DFT results

Compound & System & Method & Bader charge of the reacting W atom at the transition state [e] & Bader charge of the reacting Mo atom at the transition state [e] & Bader charge of the reacting Cl atom at the transition state [e] \\
\hline
bare W(110) surface & reaction MoOCl4 → MoOCl3* + Cl* at a full inhibitor layer of butanethiol (bound by BuSH → C4H9* + S* + ½ H2; 2.7 per nm²), less one molecule per cell,, 1.48 nm² periodic slab model & r2SCAN+rVV10 & 0.46 & 1.20 & -0.63 \\